Calculated properties

PET-OMat-S (machine-learned potential) gives ordered La₂PtSi₂.₅Ge₀.₅ in Fmm2 a heat of formation of -0.97 eV atom⁻¹.
DFT-PBEsol predicts that Ba₂Au₂Zn in Immm (remark: without LO-TO splitting) has a highest phonon wavenumber at q = 0 (without LO–TO splitting) of 164 cm^-1.
DFT-PBEsol predicts that ScRu₂Si₂ in I4/mmm (remark: doubtful: it relaxed to a cell whose proportions differ from the given one's by over 8%) has a mean atomic volume of 15.5 Å³/atom.
DFT (LDA) predicts that ScAsO₃ in R3m (remark: without LO-TO splitting) has a highest phonon wavenumber at q = 0 (without LO–TO splitting) of 747 cm^-1.
r2SCAN+D3(BJ) gives VSCl in C2/m (remark: doubtful) a heat of formation of -1.46 eV atom⁻¹.
MEAM (force field) predicts that L12 titanium trialuminide (ε = +1% along [110], all other strain components zero) has a lowest optical phonon frequency at Γ (imaginary shown as negative) of 217.3 cm^-1.
DFT-HSE06 gives BaNi₃ in R-3m (-2% uniaxial deformation along [0001]) a mean atomic volume of 18.8 Å³/atom.
DFT-PBEsol gives Y₂ZnGa in Amm2 a bulk modulus K of 65 GPa.